DFT results

## GePdO2 in P4/mmm
GGA-PBE results
single-crystal elastic constant C13: 61.51 GPa
single-crystal elastic constant C33: 114.2 GPa
single-crystal elastic constant C44: 2.44 GPa
νH: 0.408

## ordered Hf0.5Ti0.5O2 in I-4m2
GGA-PBEsol results
mean electronic dielectric constant ε∞: 5.412
mean long-wavelength refractive index: 2.326
ne − no: -0.143
measured: Hf0.5Ti0.5O2 (orthorhombic, Pbcn): refractive index = 2.08 (film, at 550 nm, as deposited, XPS Hf:Ti 0.48:0.52)